Calculated properties

compound & symmetry & system & theory & remark & result \\
\hline
ordered Hf$_{0.5}$Zr$_{0.5}$O$_{2}$ & Pc, no. 7 & F$_{O}$–v$_{O}$ complex, polar orthorhombic phase, Hf and Zr in alternate (001) planes, charge -3, on the O site with 2 Hf at 2.04 to 2.13 Å and 1 Zr at 2.17 Å and the O site with 2 Zr at 2.04 to 2.16 Å and 1 Hf at 2.13 Å, atom: Zr with 5 O at 2.21 to 2.75 Å, 1 F at 2.23 Å and 1 Zr at 3.04 Å, 1.7 Å from the defect & r²SCAN ΔSCF & such values missed their lab check, which had only other elements & Zr 3d binding energy shift with respect to the pristine bulk -3.52 eV; Zr 3d initial-state CLS vs. defect-free bulk -2.14 eV; final-state contribution to the Zr 3d core-level shift relative to the perfect crystal -1.38 eV \\
orthorhombic Hf$_{0.5}$Zr$_{0.5}$O$_{2}$(100)/amorphous SiO$_{2}$ stack & - & Zr atom (bonded to 1 H at 1.97 Å and 7 O at 2.03 to 2.38 Å; bonded to the added H; 1.0 Å into the orthorhombic Hf0.5Zr0.5O2 from the interface) at interstitial H (charge -1; 1.1 Å into the orthorhombic Hf0.5Zr0.5O2 from the interface) in a stack & PBEsol ΔSCF on HSE06 geometries & atoms' shifts narrowly missed their lab check; one small model of the interface; the alloy is an ordered stand-in & Zr 3d core-level shift (CLS) referenced to the same atom in the defect-free cell -0.65 eV; initial-state term of ΔE$_{B}$(Zr 3d) relative to the same atom in the defect-free model -0.51 eV; final-state component of the Zr 3d CLS vs. the same atom in the defect-free cell -0.14 eV \\
amorphous ZrO2 on amorphous Al2O3 & - & Zr atom (bonded to 6 O at 2.01 to 2.45 Å; 2.2 Å from the defect's centre; 2.8 Å into the amorphous ZrO2 from the interface) at an O vacancy (charge 0; 1.7 Å into the amorphous ZrO2 from the interface) in a stack & HSE06 ΔSCF & atoms' shifts narrowly missed their lab check; one small model of the interface & Zr 3d binding energy shift relative to the average inside the defect-free amorphous ZrO$_{2}$ -0.50 eV \\
monoclinic ZrO$_{2}$ & P2$_{1}$/c, no. 14 & N$_{O}$ center, charge -1, on the O site with 4 Zr at 2.15 to 2.27 Å, atom: Zr with 6 O at 2.07 to 2.28 Å and 1 N at 2.13 Å, 2.1 Å from the defect & HSE06 ΔSCF on r²SCAN geometries & such values missed their lab check, which had only other elements & Zr 3d binding energy shift with respect to the pristine bulk -0.69 eV \\
(001)-oriented monoclinic ZrO$_{2}$ on amorphous SiO$_{2}$ & - & Zr atom (bonded to 7 O at 1.95 to 2.68 Å; 0.6 Å into the monoclinic ZrO2 from the interface) in a stack & PBEsol ΔSCF on HSE06 geometries & atoms' shifts narrowly missed their lab check; one small model of the interface & Zr 3d XPS chemical shift from the mean line in the interior of the monoclinic ZrO$_{2}$ layer 0.18 eV; initial-state part of the Zr 3d shift (relative to the mean line inside the monoclinic ZrO2) 0.04 eV; final-state (screening) part of the Zr 3d shift (relative to the mean line inside the monoclinic ZrO2) 0.14 eV \\
TiN(001)/a-ZrO$_{2}$/TiN(001) stack with 5.2 extra O atoms per nm² & - & Zr atom (bonded to 7 O at 2.02 to 2.43 Å; 3.3 Å into the amorphous ZrO2 from the electrode's outer plane) in a stack & r²SCAN ΔSCF & atoms' shifts narrowly missed their lab check; one small model of the interface; a final state screened by an electron from the metal, up to 1 eV under the poorly screened one; the shift's zero is unsure by a few tenths of an eV & Zr 3d binding energy shift relative to the average in amorphous ZrO$_{2}$ at 3 to 5.5 Å from the metal 0.13 eV \\